Calculated properties

[MnCl3(H2O)3] species in an aqueous medium, spin quintet, in an octahedral ligand field by B3LYP-D4/C-PCM with 12 explicit outer waters → mean length of the Mn–Cl bonds 2.313 Å, average Mn–O distance to the coordinated water molecules 2.181 Å, no. of H-bonds donated to outer H₂O 6, number of H-bonds accepted by the solute from the outer waters 3
[MnCl3(H2O)2]- in aqueous media, trigonal bipyramidal, sextet by B3LYP-D4/C-PCM with 12 explicit outer waters → mean length of the Mn–Cl bonds 2.474 Å, average Mn–O distance to the coordinated water molecules 2.213 Å, no. of H-bonds donated to outer H₂O 4, number of H-bonds accepted by the solute from the outer waters 9